Simulation summary

Compound & Symmetry & System & Theory & Remark & Result \\
\hline
osmium monosilicide & Pm$\bar{3}$m & free-standing (100) nanofilm (thickness 0.73 nm), 5 atomic planes, both outermost planes Si, [011] transport at 300 K & RPBE on rescaled r2SCAN geometries & not checked against measurements; a lower magnetic state may have been missed; functionals differ widely on its moments & ballistic conductance per unit width at E − E$_{F}$ = -0.2 eV 9.64 G₀/nm; ballistic conductance per unit width at E − E$_{F}$ = -0.1 eV 9.62 G₀/nm; ballistic conductance per unit width at E − E$_{F}$ = +0.1 eV 7.21 G₀/nm; ballistic conductance per unit width at E − E$_{F}$ = +0.2 eV 7.20 G₀/nm \\
Ru$_{2}$Si & Pnma & free-standing (100) nanofilm (thickness 0.7 nm), [010] transport at 300 K, 16 atomic layers, two Ru-terminated surfaces with an as-cut outer Ru–Si interlayer distance of 0.18 Å & RPBE on rescaled r2SCAN geometries & not checked against measurements; functionals differ widely on its moments & ballistic conductance per unit width at E − E$_{F}$ = -0.2 eV 7.32 G₀/nm; ballistic conductance per unit width at E − E$_{F}$ = -0.1 eV 6.66 G₀/nm; ballistic conductance per unit width at E − E$_{F}$ = +0.1 eV 7.30 G₀/nm; ballistic conductance per unit width at E − E$_{F}$ = +0.2 eV 5.38 G₀/nm \\
PtAl & P213 & free-standing 3.1 nm thick (110) film, 54 atomic layers, both faces Al-terminated and cut 0.65 Å above the next Al/Pt layer, 300 K, current along [1-10] & PBEsol on rescaled r2SCAN geometries & not checked against measurements & width-normalised Sharvin conductance G$_{Sh}$/W 11.0 G₀/nm; ballistic conductance normalised to cross-sectional area 0.275 ×10¹⁵ S/m²; Sharvin conductance per unit area relative to the bulk value 1.36; CRTA conductivity divided by the bulk value at identical τ 1.07 \\
tantalum monophosphide & I4$_{1}$md & free-standing (001) nanofilm (thickness 2.85 nm), asymmetric slab of 20 atomic layers, Ta-terminated top surface, T = 300 K, transport along the lower-conductivity in-plane <100> direction & RPBE on rescaled r2SCAN geometries & not checked against measurements; functionals differ widely on its moments & ballistic conductance per unit width at E − E$_{F}$ = -0.2 eV 12.1 G₀/nm; ballistic conductance per unit width at E − E$_{F}$ = -0.1 eV 11.1 G₀/nm; ballistic conductance per unit width at E − E$_{F}$ = +0.1 eV 6.57 G₀/nm; ballistic conductance per unit width at E − E$_{F}$ = +0.2 eV 5.17 G₀/nm \\
palladium monosilicide & Pnma & free-standing (010) nanofilm (thickness 0.17 nm), 1 monolayer, 300 K, transport along [100] & PBEsol on rescaled r2SCAN geometries & not checked against measurements; as cut, the layer is separate chains rather than a bonded sheet; partly reconstructed from the ideal cut & width-normalised Sharvin conductance G$_{Sh}$/W 2.34 G₀/nm; ballistic conductance normalised to cross-sectional area 1.06 ×10¹⁵ S/m²; Sharvin conductance per unit area relative to the bulk value 1.75; CRTA conductivity divided by the bulk value at identical τ 0.787 \\
tantalum heminitride & P$\bar{3}$m1 & free-standing (10$\bar{1}$0) nanofilm (thickness 1.78 nm), 20-layer slab, Ta-terminated on both sides, outermost Ta–Ta interlayer spacing 0.89 Å before relaxation, transport along [1$\bar{2}$10] at 300 K & RPBE on rescaled r2SCAN geometries & not checked against measurements; functionals differ widely on its moments & width-normalised Sharvin conductance G$_{Sh}$/W 11.8 G₀/nm; ballistic conductance normalised to cross-sectional area 0.512 ×10¹⁵ S/m²; Sharvin conductance per unit area relative to the bulk value 0.754; CRTA conductivity divided by the bulk value at identical τ 0.409 \\